Calculated properties

We ran PBE+D3(BJ) on the point defect V_N[0] (site 3 of 3) in AlB5N6 in P31m (36-atom supercell) (remark: doubtful: the moment doesn't fit the electron count, so bands are partly filled on this k-mesh) and found that its net spin moment of the cell is 0.804 μB and its largest spin moment on one atom is 0.102 μB.
We ran DFT-LDA on the point defect V_Ga[0] (next to 3 P and 1 Sb) in ordered GaP0.5As0.25Sb0.25 in R3m (32-atom supercell) (remark: doubtful) and found that its net spin moment of the cell is 0.207 μB and its largest spin moment on one atom is 0.038 μB.
We ran GGA-PBEsol on the point defect V_Al[0] (site 2 of 2) in YScAl4N6 in Cm (36-atom supercell) and found that its net spin moment of the cell is 3 μB and its largest spin moment on one atom is 0.456 μB.
We ran GGA-PBE on the point defect C_N in willemite-II Si3N4 (substituted fraction x = 1/16) and found that its net spin moment of the cell is 0.999 μB and its largest spin moment on one atom is 0.346 μB.
When Ba substituting for Y in YAlO3 in R-3c (25% Ba) is calculated with GGA-PBEsol, the net spin moment of the cell is 0.986 μB and the largest spin moment on one atom is 0.144 μB.
When the point defect V_Ge[0] in GeSi2O6 in C2 (36-atom supercell) is calculated with DFT-LDA, the net spin moment of the cell is 4 μB and the largest spin moment on one atom is 0.895 μB.
When the point defect Cl_O in RbTlO in P4/nmm (substituted fraction x = 1/8) is calculated with PBE+D4 (remark: doubtful: the moment doesn't fit the electron count, so bands are partly filled on this k-mesh), the net spin moment of the cell is 0.546 μB and the largest spin moment on one atom is 0.109 μB.
We ran PBE+D3(BJ) on the point defect Hg_Al in ordered LiIn0.5Al0.5Se2 in I-4 (substituted fraction x = 1/4) (remark: doubtful) and found that its net spin moment of the cell is 0.363 μB and its largest spin moment on one atom is 0.064 μB.
When the point defect Te_In[0] in HgInAlTe4 in I-4 (35-atom supercell) is calculated with PBE+D3(BJ), the net spin moment of the cell is 0.978 μB and the largest spin moment on one atom is 0.395 μB.
When Hf substituting for Y (site 2 of 2) in Y2TaNbO8 in C2 (1 in 4) is calculated with GGA-PBE, the net spin moment of the cell is 1 μB and the largest spin moment on one atom is 0.322 μB.
We ran GGA-PBEsol on the point defect Cu_Zn (next to 1 S and 3 Se) in Cd2ZnSSe2 in Cm (16.7% Cu-doped) (remark: doubtful) and found that its net spin moment of the cell is 0.499 μB and its largest spin moment on one atom is 0.159 μB.
When a neutral Al vacancy in Li2GaAlO4 in C2/m (32-atom cell) is calculated with GGA-PBE, the net spin moment of the cell is 3 μB and the largest spin moment on one atom is 0.398 μB.
We ran RPBE on the point defect V_Ge[0] in ordered Ge1.5Si1.5N4 in P-6 (28-atom supercell) (remark: doubtful: the moment doesn't fit the electron count, so bands are partly filled on this k-mesh) and found that its net spin moment of the cell is 3.185 μB and its largest spin moment on one atom is 0.514 μB.
When the point defect V_Mg[0] in ordered Mg0.5Zn0.5O in P3m1 (biaxially strained by -4.5% in the (0001) plane, cell of 36 atoms) is calculated with PBE+D3 (remark: doubtful: the moment doesn't fit the electron count, so bands are partly filled on this k-mesh), the net spin moment of the cell is 1.77 μB and the largest spin moment on one atom is 0.301 μB.
When Si substituting for B (site 2 of 3) in GaAl2B3N6 in P3m1 (1 in 12) is calculated with GGA-PBEsol (remark: doubtful: the moment doesn't fit the electron count, so bands are partly filled on this k-mesh), the net spin moment of the cell is 0.520 μB and the largest spin moment on one atom is 0.060 μB.
We ran DFT-LDA on the point defect V_Te[0] (site 6 of 6) in ordered W0.5Mo0.5Se0.5Te1.5 in Cm (24-atom supercell) (remark: doubtful) and found that its net spin moment of the cell is 0.168 μB and its largest spin moment on one atom is 0.054 μB.
When a neutral F interstitial in lonsdaleite (C) in P63/mmc (72-atom cell) is calculated with r²SCAN+rVV10 (remark: doubtful: the moment doesn't fit the electron count, so bands are partly filled on this k-mesh), the net spin moment of the cell is 0.856 μB and the largest spin moment on one atom is 0.107 μB.
We ran MS2 on the point defect P_Si in SiC in R3m (-1% biaxial strain in the (111) plane, 1/16 doping) (remark: doubtful) and found that its net spin moment of the cell is 0.112 μB and its largest spin moment on one atom is 0.006 μB.
When the point defect V_Cd[0] (site 4 of 5) in ordered CdS0.2Te0.8 in Cm (30-atom supercell) is calculated with GGA-PBE (remark: doubtful), the net spin moment of the cell is 0.205 μB and the largest spin moment on one atom is 0.031 μB.
When the point defect Mo_Ta in ordered LiTa0.5Nb0.5O3 in R3 (substituted fraction x = 1/4) is calculated with AM05 (remark: doubtful), the net spin moment of the cell is 0.333 μB and the largest spin moment on one atom is 0.190 μB.
We ran GGA-PBE on a neutral N vacancy (site 9 of 16) in Si2GeN4 in P1 (28-atom cell) (remark: doubtful) and found that its net spin moment of the cell is 0.492 μB and its largest spin moment on one atom is 0.114 μB.
When the point defect B_C (site 1 of 2) in ordered Sn0.25Si0.75C in R3m (1 in every 16, with -0.5% equibiaxial strain parallel to (111) in the ordered crystal's frame) is calculated with GGA-PBEsol (remark: doubtful), the net spin moment of the cell is 0.000 μB and the largest spin moment on one atom is 0.000 μB.
When the point defect Zn_In in ordered In0.2Ga0.2Al0.6As in R3m (substituted fraction x = 1/4) is calculated with GGA-PBE (remark: doubtful: the moment doesn't fit the electron count, so bands are partly filled on this k-mesh), the net spin moment of the cell is 0.555 μB and the largest spin moment on one atom is 0.053 μB.
When the point defect Sb_Pt in SnPtS4 in P-3m1 (substituted fraction x = 1/4) is calculated with GGA-PBE (remark: doubtful), the net spin moment of the cell is 0.014 μB and the largest spin moment on one atom is 0.001 μB.